[rev-vdW-DF2] an antiparallel bilayer of HfS2 in AbC AcB stacking, under a vertical pressure of 8 GPa, sites lettered from the bottom, anions in capitals (remark: not checked against measurements): electrostatic potential difference (vacuum above minus vacuum below) = 7.8 mV, interlayer shear mode frequency in the rigid-layer approximation = 28.4 cm⁻¹, LB mode frequency (rigid-layer approximation) = 65.4 cm⁻¹, electrostatic potential offset Δφ of the upper layer relative to the lower (averaged over atomic positions) = -4.3 mV
[HSE06-D3(BJ) on r2SCAN+rVV10 geometries] bilayer of WSSe (S-W-Se from the bottom) on WSe2 in AbA AbA stacking, stacking listed bottom to top, anions in uppercase, layers strained to a common in-plane lattice constant (remark: not checked against measurements): electrostatic potential difference (vacuum above minus vacuum below) = 717.1 mV
[optB86b-vdW] a parallel bilayer of HfS2 on H-MoTe2 in AbA BcA stacking, sites lettered from the bottom, anions in capitals, strained to a common lattice (remark: not checked against measurements; rough, as the gap is nearly or fully closed): electrostatic potential difference (vacuum above minus vacuum below) = -301.5 mV, interlayer shear mode frequency in the rigid-layer approximation = 16.3 cm⁻¹, LB mode frequency (rigid-layer approximation) = 29.9 cm⁻¹
[rev-vdW-DF2] 0°-aligned HfS2-on-GaS heterobilayer in the AbbA CaB registry, stacking listed bottom to top, anions in uppercase, layers strained to a common in-plane lattice constant (remark: not checked against measurements): electrostatic potential difference (vacuum above minus vacuum below) = 33.7 mV, interlayer shear mode frequency in the rigid-layer approximation = 12.9 cm⁻¹, LB mode frequency (rigid-layer approximation) = 30.3 cm⁻¹
[HSE06-D3(BJ) on r2SCAN+rVV10 geometries] 5-layer stack of WSe2 in AbA BcB CaC AcA BaB stacking, site order: bottom to top, uppercase = anion (remark: not checked against measurements): electrostatic potential difference (vacuum above minus vacuum below) = -46.1 mV, 2D electric polarization along the upward surface normal = -0.408 pC/m
[rev-vdW-DF2] parallel-stacked bilayer MoS2 in AbA BcB registry, strain: -4% biaxial, stacking order: bottom → top, anions: uppercase (remark: not checked against measurements): electrostatic potential difference (vacuum above minus vacuum below) = -46.9 mV, interlayer shear mode frequency in the rigid-layer approximation = 21.2 cm⁻¹, LB mode frequency (rigid-layer approximation) = 35.8 cm⁻¹, energy separation of the two uppermost valence bands at the K point = 51 meV, electrostatic potential offset Δφ of the upper layer relative to the lower (averaged over atomic positions) = -44.7 mV
[rev-vdW-DF2] anti-aligned ZrSe2 bilayer in the AbC AcB registry, 4 GPa out-of-plane compression, bottom-to-top site notation, anions capitalized (remark: not checked against measurements): electrostatic potential difference (vacuum above minus vacuum below) = 103.9 mV, interlayer shear mode frequency in the rigid-layer approximation = 22.4 cm⁻¹, LB mode frequency (rigid-layer approximation) = 53.5 cm⁻¹, electrostatic potential offset Δφ of the upper layer relative to the lower (averaged over atomic positions) = 82.6 mV
[optB86b-vdW] bilayer van der Waals heterostructure of HfS2 on ZrS2 with parallel AbC AbC stacking, stacking listed bottom to top, anions in uppercase, layers strained to a common in-plane lattice constant (remark: not checked against measurements): electrostatic potential difference (vacuum above minus vacuum below) = 34.9 mV, interlayer shear mode frequency in the rigid-layer approximation = 19.2 cm⁻¹, LB mode frequency (rigid-layer approximation) = 37.0 cm⁻¹
[HSE06-D3(BJ) on r2SCAN+rVV10 geometries] parallel-aligned InSe homobilayer with AbbA-BccB stacking order, strain: +4% biaxial, stacking order: bottom → top, anions: uppercase (remark: not checked against measurements): electrostatic potential difference (vacuum above minus vacuum below) = 31.2 mV
[HSE06-D3(BJ) on r2SCAN+rVV10 geometries] parallel bilayer of Bi2Se3 on InSe in AbbA BcAbC stacking, stacking listed bottom to top, anions in uppercase, layers strained to a common in-plane lattice constant (remark: not checked against measurements; rough at this method's coarser settings): electrostatic potential difference (vacuum above minus vacuum below) = 9.2 mV
[rev-vdW-DF2] parallel bilayer of CdI2-type ZnCl2 on H-MoTe2 in AbA BcA stacking, stacking listed bottom to top, anions in uppercase, layers strained to a common in-plane lattice constant (remark: not checked against measurements): electrostatic potential difference (vacuum above minus vacuum below) = 109.8 mV, interlayer shear mode frequency in the rigid-layer approximation = 15.9 cm⁻¹, LB mode frequency (rigid-layer approximation) = 30.9 cm⁻¹
[r2SCAN+rVV10] bilayer of α-In2Se3 (fourfold side down) in AbBcA BcCaB stacking, site order: bottom to top, uppercase = anion (remark: not checked against measurements; rough, as the gap is nearly or fully closed; a layer's own planes slip at some shifts, so it may keep its form only by symmetry): electrostatic potential difference (vacuum above minus vacuum below) = -2498.6 mV, net electron gain of the top layer from the bottom layer = -4.61 ×10¹² cm⁻²
[HSE06-D3(BJ) on r2SCAN+rVV10 geometries] 3L WS2/MoS2/WS2 (AbA BcB AbA, bottom → top), stacking listed bottom to top, anions in uppercase, layers strained to a common in-plane lattice constant (remark: not checked against measurements): electrostatic potential difference (vacuum above minus vacuum below) = 0.0 mV, 2D electric polarization along the upward surface normal = 0.000 pC/m
[HSE06-D3(BJ) on r2SCAN+rVV10 geometries] bilayer of WSSe (Se-W-S from the bottom) on MoSe2 in AbA AcA stacking, stacking listed bottom to top, anions in uppercase, layers strained to a common in-plane lattice constant (remark: not checked against measurements): electrostatic potential difference (vacuum above minus vacuum below) = -720.6 mV
[HSE06-D3(BJ) on r2SCAN+rVV10 geometries] stack of α-In2Se3-type In2S3 (fourfold side down), α-In2Se3-type In2S3 (fourfold side up) and α-In2Se3-type In2S3 (fourfold side up) (bottom to top) in AbBcA BaCcB CbAaC stacking, site order: bottom to top, uppercase = anion (remark: not checked against measurements): electrostatic potential difference (vacuum above minus vacuum below) = 1693.8 mV, 2D electric polarization along the upward surface normal = 14.997 pC/m
[r2SCAN+rVV10] 3R-like WSi2N4 homobilayer with the stacking sequence AbBcBbA BcCaCcB, site order: bottom to top, uppercase = anion (remark: not checked against measurements): electrostatic potential difference (vacuum above minus vacuum below) = 133.6 mV, electrostatic potential offset Δφ of the upper layer relative to the lower (averaged over atomic positions) = 130.3 mV, net electron gain of the top layer from the bottom layer = -2.70 ×10¹² cm⁻²